ordered Ga0.5Al0.5Sb in P-4m2, Ag_Al center, ordered alloy by r2SCAN+rVV10 (remark: this charge state isn't settled) => QTAIM charge of the Ag atom with the defect in the 0 charge state -0.14 e